Within HSE06 ΔSCF on r2SCAN+rVV10 geometries, a surface O atom (bonded to 2 Hf; accepting an H bond from N; 0.6 Å below the adsorbate-free surface's top heavy atom) beside reacted Zr(NMe2)4 (turned into C8H26N4Zr (with H2 from the slab, on O)) on surface-hydroxylated m-HfO2(001) (7.6 OH_br/nm²) (coverage 0.95 per nm²) (remark: its lab check passed, but had no case like this; other products may be lower) is found to have an O 1s binding energy (referenced to the vacuum level of the adsorbate-free surface, calibrated to one measured line) of 534.50 eV and an oxygen 1s core-electron binding energy shift (ΔCEBE) from the same level in the substrate of -0.81 eV.